FeAgNaBr5 (#15) was studied in r2SCAN+U+rVV10, where its b-axis electron effective mass equals 6.6 m0, its effective mass mn* for electrons 3° away from the a axis equals 12 m0 and its me* at 3° from the ab-plane normal equals 17 m0.
Al5Pd4La2 (#69) was studied in r2SCAN meta-GGA, where its Pd quadrupolar coupling constant CQ (absolute value) equals 38.1 MHz and its highest ν_NQR(Pd) equals 10.5 MHz.
Mn4Ni15In (P4/mmm) was studied in r2SCAN meta-GGA, where its volume equals 11.5 Å³/atom.
NbZrMn2O8 (#65) was studied in r2SCAN+U, where its bulk elastic modulus equals 197 GPa.
Within r2SCAN+rVV10, C11H12ClFN2O2 (#2) is found to have an elastic constant C45 of -2.2 GPa, an elastic constant C46 of 3.7 GPa and an elastic constant C56 of -2.4 GPa.
GaRhTh (#189) was studied in r2SCAN meta-GGA, where its Bader volume averaged over Th sites equals 21.9 Å^3, its Bader volume averaged over Rh sites equals 21.8 Å^3 and its Bader volume averaged over Ga sites equals 17.2 Å^3.
Within r2SCAN+U, ferrobustamite (FeCa5Si6O18) is found to have a Bader partial charge averaged over Ca sites of 1.64 e, a Bader partial charge averaged over Fe sites of 1.51 e, a Bader partial charge averaged over Si sites of 3.32 e and a Bader partial charge averaged over O sites of -1.65 e.
Within r2SCAN meta-GGA, Sn-119 Moessbauer spectrometry of SnSr2Ge2 (#127) is found to have an isomer shift (IS) at the Sn site relative to CaSnO3 or SnO2 of 2.42 mm/s, a ΔEQ(Sn) of 1.79 mm/s, a Vzz at the Sn nucleus of -21.6 ×10²¹ V/m² and a quadrupole asymmetry parameter for tin of 0.00.